Compound  Space group  Case  Method  Remark  Result
tungsten disilicide  I4/mmm, no. 139  P on the Si site (PSi)  RPBE  not checked against measurements  ΔEf relative to the most stable P site (W-rich limit set by E_f = 0 for a native defect) 0.00 eV; ΔEf relative to the most stable P site (Si-rich limit set by E_f = 0 for a native defect) 0.00 eV; E_f − E_f,min for P sites at mid-range chemical potentials 0.00 eV
cobalt disilicide  Fm3̄m, no. 225  P on the Si site (PSi)  DFT-PBEsol  not checked against measurements  ΔEf relative to the most stable P site (Co-rich limit set by E_f = 0 for a native defect) 0.00 eV; ΔEf relative to the most stable P site (Si-rich limit set by E_f = 0 for a native defect) 0.40 eV; E_f − E_f,min for P sites at mid-range chemical potentials 0.00 eV
W  Im-3m  interstitial P  DFT-PBEsol  not checked against measurements; may not be converged with the cell's size  site energy of P relative to its most favourable site, E_f − E_f,min 4.52 eV